Calculated properties

r2SCAN+rVV10 predicts that Sn3O5 [Immm] has a heat of formation of -1.57 eV/atom.

r²SCAN predicts that cubic AlTiGeF9 [F23] has a heat of formation of -3.33 eV/atom.

r2SCAN+rVV10 predicts that monoclinic Hf2SnO6 [P21/c] has a heat of formation of -3.21 eV/atom.

r2SCAN+rVV10 predicts that GdCu3O3 [P2/c] has a heat of formation of -1.64 eV/atom.